Calculated properties

| Formula | Symmetry | Case | Method | Result |
|---|---|---|---|---|
| ordered Hf0.5Ti0.5Se2 | P-3m1 | - | r2SCAN+D3(BJ) | lattice constant a 3.656 Å; lattice constant c 24.42 Å |
| BaZnGa2Al | I-4m2 | - | r²SCAN | lattice constant a 4.452 Å; lattice constant c 11.15 Å |
| ordered In0.4Ga0.6N | Imm2 | - | HSE06 | lattice constant a 3.302 Å; lattice constant b 16.55 Å; lattice constant c 4.712 Å |
| NbO6Pb2Zr | R3m | Ga-for-Pb substitution (GaPb) (site 1 of 2), 1 of 8 replaced | r²SCAN | lattice constant a 5.807 Å; lattice constant c 14.39 Å; mean distance from the doped site to its 3 nearest neighbours 2.460 Å; change in volume per atom -0.523 % |
| BaNb2O6 | Pbam | - | r²SCAN | lattice constant a 6.127 Å; lattice constant b 10.47 Å; lattice constant c 3.899 Å |
| ilmenite-type magnesium metagermanate | - | In-for-Mg substitution (InMg), 1 of 8 replaced | r²SCAN | lattice constant a 5.000 Å; lattice constant c 13.90 Å; mean distance from the doped site to its 6 nearest neighbours 2.205 Å; change in volume per atom 3.450 % |
| Cu3S4Sb | P-43m | Zn-for-Cu substitution (ZnCu), 1 of 12 replaced | r²SCAN | lattice constant a 5.394 Å; mean distance from the doped site to its 4 nearest neighbours 2.343 Å; change in volume per atom 1.194 % |
| LiBa3Nb2O9 | P-3m1 | - | r²SCAN | lattice constant a 5.817 Å; lattice constant c 7.183 Å |
| AlB2Rh5Sc2 | P4/mbm | - | r²SCAN | lattice constant a 9.292 Å; lattice constant c 3.027 Å |
| C5SiTa5Ti | Cm | - | r²SCAN | lattice constant a 10.43 Å; lattice constant b 3.101 Å; lattice constant c 10.20 Å |
| ZrNi2Si2 | I4/mmm | Ga substituting for Si, 5.56% Ga | r²SCAN | lattice constant a 3.757 Å; lattice constant c 9.656 Å; mean distance from the doped site to its 5 nearest neighbours 2.336 Å; change in volume per atom 0.497 % |
| BiLuO6Sr2 | R-3 | Sn-for-Bi substitution (SnBi), 1 of 4 replaced | r²SCAN | lattice constant a 5.936 Å; lattice constant c 14.28 Å; mean distance from the doped site to its 6 nearest neighbours 2.063 Å; change in volume per atom -1.011 % |